DFT results

Within rSCAN, Ga3Al3P5As (space group P3m1) (remark: doubtful: it includes the strain energy of another functional's geometry) is found to have a heat of formation of -0.61 eV atom⁻¹.